Computed values

When orthorhombic tridymite (silica) (C2221, No. 20) ((100) biaxial strain, ε = +1%) is calculated with HSE06+BSE, the EB of the lowest-lying direct exciton is 1.381 eV and the refractive index at 589 nm including excitonic effects is 1.531. Experiment gives unstrained SiO2 (cristobalite) a refractive index of 1.487 (at 589 nm). Experiment gives unstrained SiO2 (α-quartz, P3121) an exciton binding energy of 0.6 eV (single crystal, approximate, absorption edge minus first exciton peak).

When Pb2MgSnS4 (P2/m, No. 10) is calculated with hybrid DFT (HSE06), the formation energy per atom is -0.71 eV/atom.

When La2AuAg3 (Pmm2, No. 25) (at 4 GPa) is calculated with r²SCAN+SOC, the cell volume per atom is 23.1 A^3/atom.

When Cu8Ga (I4/mmm, No. 139) is calculated with DFT (PBEsol) (remark: without LO-TO splitting), the top zone-centre optical mode is 226 cm-1.

We ran DFT (PBEsol) on YSbO4 (I41/a) (remark: without LO-TO splitting) and found that its top zone-centre optical mode is 705 cm-1.

We ran hybrid DFT (HSE06) on Ga3AlN3Sb (Amm2, No. 38) and found that its lowest optical phonon frequency at Γ (imaginary shown as negative) is 62.43 cm-1.

We ran BEEF-vdW on SrAg2GaZn (Imm2, No. 44) and found that its calculated bandgap energy is 0.00 eV.

We ran DFT (r2SCAN) on InAl3AsSb3 (Pm, No. 6) and found that its cell volume per atom is 29.1 A^3/atom.

We ran DFT (r2SCAN) on Tl3In2Cl2Br3 (Cm, No. 8) and found that its mean bond length at the Tl site for 6-fold coordination is 3.285 Å and its mean bond length at the In site for 6-fold coordination is 3.276 Å.

We ran DFT (LDA) on Sb2Se2Te (R3m, No. 160) (under uniaxial strain of +2.4% in the [1-100] direction) (remark: without LO-TO splitting) and found that its top zone-centre optical mode is 187 cm-1.

We ran AM05 on FeIn (P6/mmm) and found that its formation energy per atom is 0.11 eV/atom.

We ran DFT (LDA) on Na2ZrCl6 (R-3) and found that its bulk modulus B is 21 GPa.

We ran r²SCAN+D4 on AlAsSiSe (P3m1) and found that its hole effective mass mh* harmonically averaged over directions is 0.402 m_0.

We ran hybrid DFT (HSE06) on GaAl3N3P (Cm, No. 8) ((010) biaxial strain, ε = +3%) and found that its average DOS within approximately ±0.2 eV of the Fermi level is 0.037 states/eV per atom, its total energy per atom referenced to zero strain is 21.69 meV atom⁻¹ and its half-trace of the in-plane stress tensor (compression negative) is 8.682 GPa.

When TiIr5P (P4/mmm, No. 123) is calculated with PET-OMat-S (machine-learned potential), the cell volume per atom is 14.6 A^3/atom.

We ran DFT (LDA) on LaSH (P-6m2, No. 187) and found that its calculated bandgap energy is 1.75 eV.

We ran hybrid DFT (HSE06) on Pb2MgSnTe4 (R3m) (+2% biaxial strain in the (11-20) plane) (remark: without LO-TO splitting) and found that its top zone-centre optical mode is 202 cm-1.

We ran PET-OMat-S (machine-learned potential) on Ta4Nb4CoRu (Cmmm, No. 65) and found that its Voigt–Reuss–Hill shear modulus is 52.03 GPa, its isotropic Young's modulus in the Voigt–Reuss–Hill (VRH) scheme is 143.5 GPa, its highest zone-center phonon frequency of the computed cell is 246.7 cm-1, its mixing enthalpy with respect to I4/mmm Ta2Nb2Ru and I4/mmm Ta2Nb2Co is 7.505 meV atom⁻¹, its Poisson's ratio (Hill) is 0.379 and its polycrystalline longitudinal sound velocity is 4.677 km s⁻¹.

When RhSn2 (Fm-3m, No. 225) ((001) biaxial strain, ε∥ = +2%, ε⊥ = 0) is calculated with DFT (r2SCAN), the average distance from each atom to its closest neighbor is 2.785 Å, the minimum first-shell distance around Sn is 2.785 Å and the longest Sn–neighbour distance in the first coordination sphere is 2.785 Å.

When TlGa2Al3As6 (P3m1, No. 156) is calculated with SOGGA, the cell volume per atom is 23.7 A^3/atom.

We ran DFT (r2SCAN) on ScMn2Si2 (I4/mmm, No. 139) and found that its average DOS within approximately ±0.2 eV of the Fermi level is 0.539 states/eV per atom, its spin polarisation near the Fermi level is -21.78 % and its highest spin moment of any atom is 2.360 Bohr magnetons.

We ran PET-OMat-S (machine-learned potential) on BeCd3Se2Te2 (Cmm2) and found that its Voigt–Reuss–Hill shear modulus is 16.89 GPa, its isotropic Young's modulus in the Voigt–Reuss–Hill (VRH) scheme is 44.87 GPa, its Poisson's ratio (Hill) is 0.329, its polycrystalline longitudinal sound velocity is 3.503 km s⁻¹, its aggregate shear-wave velocity VS is 1.770 km s⁻¹ and its θD^el is 191.8 K.

We ran DFT (LDA) on GaAlB2N4 (Pm) and found that its electron effective mass m* is 0.79 m_0.

When SrO2 (strontium peroxide) (Cmcm, No. 63) (cell parameters taken from CaO2) is calculated with hybrid DFT (HSE06), the lowest optical phonon frequency at Γ (imaginary shown as negative) is 47.58 cm-1.

When Al7P2As2Sb3 (I-4m2, No. 119) is calculated with SCAN+rVV10, the formation energy per atom is -0.40 eV/atom.

We ran DFT (r2SCAN) on Ta2VB4 (Immm) and found that its lowest optical phonon frequency at Γ (imaginary shown as negative) is 157.7 cm-1.

When Bi4As2TeSe3 (Cm) is calculated with DFT (r2SCAN), the ρ_calc is 7.481 g/cc, the average distance from each atom to its closest neighbor is 2.699 Å, the a-axis length is 11.57 Å, the lattice parameter b is 4.191 Å, the unit-cell edge length c is 13.43 Å and the lattice angle β of the conventional cell is 112.9 °.

We ran DFT (LDA) on Hf4Zr2TiCrN4 (Imm2, No. 44) (remark: doubtful: it includes the strain energy of another functional's geometry) and found that its formation energy per atom is -1.35 eV/atom.

When Po3TeCl4 (Cm) is calculated with rev-vdW-DF2 (remark: doubtful: it includes the strain energy of another functional's geometry), the formation energy per atom is -0.50 eV/atom.

When Ga3Al2P4Sb (R3m, No. 160) is calculated with DFT (r2SCAN), the cell volume per atom is 21.9 A^3/atom.

We ran Stillinger-Weber (force field) on CdHgSTe (Pm) and found that its cell volume per atom is 29.1 A^3/atom.

We ran GFN1-xTB (tight binding) on InAl3P3As (Pm, No. 6) (cell parameters taken from GaAl3P3As) and found that its lowest optical phonon frequency at Γ (imaginary shown as negative) is 26.64 cm-1.